Ti2Pd2In in P4/mbm, (100) surface, 7.4 Å film; LDA (remark: doubtful: it includes the strain energy of another functional's geometry); surface energy 2.14 J/m^2
HgZnTe₂(110) slab in I4̄2d, tetragonal, slab thickness = 13.4 Å; HSE12s (remark: doubtful: it includes the strain energy of another functional's geometry); surface energy 0.21 J/m^2
La2AsSb in P63/mmc, (11-20) surface, 4.4 Å film; PBEsol; surface energy 0.83 J/m^2
PdAuIn₄(101) slab in P4/mmm, tetragonal, slab thickness = 14.9 Å; HISS (remark: doubtful: it includes the strain energy of another functional's geometry); surface energy 0.83 J/m^2